DFT results

Within RPBE ΔSCF on r²SCAN+rVV10 geometries, a surface Ru atom (bonded to 6 Al and 4 Ru, and to N of the adsorbate; 0.3 Å above the adsorbate-free surface's top heavy atom; one of 2 alike) beside intact adsorbed Ta(NMe2)5 on bare RuAl(110) surface (surface concentration Γ = 1.00 nm⁻²) (remark: its lab check passed, but had no case like this; at best metastable, as a reacted form is lower) is found to have a core-level Ru 3d5/2 binding-energy shift (relative to the substrate's own line) of 0.32 eV.